Ce2O2Te [P-3m1] by SevenNet-l3i5 (machine-learned potential) => enthalpy of formation -2.79 eV/atom
BaPd [P6_3/mmc] by GGA-PBEsol => enthalpy of formation -0.53 eV/atom
Sc3In2YN6 [Amm2] by HSE => enthalpy of formation -1.21 eV/atom
LiZnBO3 [P-1] by optPBE-vdW (remark: doubtful: it includes the strain energy of another functional's geometry) => enthalpy of formation -2.25 eV/atom
ZnHgSnGeP4 [I-4] by PET-OMat-S (machine-learned potential) => enthalpy of formation -0.09 eV/atom
Mg3PBr3 [Pm] by SCAN => enthalpy of formation -1.36 eV/atom
MoV3C4 [Pmm2] by r2SCAN+rVV10 (remark: doubtful: it includes the strain energy of another functional's geometry) => enthalpy of formation 0.09 eV/atom
Sr2Nb2O7 [C2/m] by vdW-DF-cx (remark: doubtful: it includes the strain energy of another functional's geometry) => enthalpy of formation -3.16 eV/atom
LaNiSi2 [R3m] by GGA-PBEsol => enthalpy of formation -0.72 eV/atom
Au2HgGeTeSSe2 [P1] by SG4 => enthalpy of formation -0.06 eV/atom
Zr2GaN [R3m] by vdW-DF2 => enthalpy of formation -1.15 eV/atom
K4Be4AsP3 [Imm2] by DFT-LDA => enthalpy of formation -0.46 eV/atom